First-principles data

Pca2₁ HfO2, (101) thin film under 0% biaxial strain
functional: r²SCAN+rVV10
remark: not checked against measurements
a lattice parameter: 5.231 angstrom
unit-cell dimension along the b axis: 5.019 angstrom
unit-cell dimension along the c axis: 5.043 angstrom